fluorite-type PtGa2; DFT (r2SCAN); Drude plasma frequency: 8.5 eV; Fermi velocity v_F (rms): 1.16 ×10⁶ m/s; ħω_ln: 8.9 meV; ħω̄_2: 13 meV; λ⟨(ħω)²⟩: 120 meV²; median phonon energy weighted by α²F(ω)/ω: 7.4 meV